DFT results

Compound & Case & Functional & Remark & Defect level (-1/-2) above E$_{V}$ of a-ZrO$_{2}$ [eV] \\
\hline
near-interfacial O_i defect in an a-ZrO$_{2}$/a-Al$_{2}$O$_{3}$ stack & in amorphous Al$_{2}$O$_{3}$, 1.5 Å from interface 1, coordinated by 1 Al and 3 Zr in charge state +2 and by 3 Al and 1 Zr in charge state -2 & r²SCAN & one site in one model; one charge is only metastable; the glass itself may hold the carrier; includes a wider rearrangement of the stack; not converged with the cell's size; the same calculation in HSE06 missed its lab check & 0.08 \\